DFT results

[PET-MAD-S 1.6+D3(BJ) (machine-learned potential)] Al2ScInN4 (R3m): C44 = 140.1 GPa
[EAM (force field)] Al8 Mo1 Ti3 (Imm2): minimum optical phonon frequency ω_min at the Γ point (imaginary modes negative) = 64.73 cm-1